First-principles data

An O atom (of a hydroxyl; neighbours Zn at 1.87 Å (which has 4 O), Zn at 1.93 Å (4 O); H at 0.989 Å; 0.99 Å from the defect) at interstitial H (charge +1; as a hydroxyl; nearest metals Zn at 2.4 Å, Zn at 2.5 Å, Zn at 2.7 Å, In at 3.1 Å and Ga at 3.4 Å) in low-density a-InGaZnO4 (ρ = 5.53 g/cm³) (broadening of 1 eV, energy axis shifted so the ZnO peak matches experiment) was studied in LAK with a full core hole on r2SCAN geometries (remark: not checked against measurements; a learned potential made the glass; includes a lasting rearrangement of the glass), where its O K-edge XAS peak cross-section (1st of 2 peaks) equals 0.69 Mb and its σ_abs at O K-edge peak 2 of 2 equals 1.38 Mb.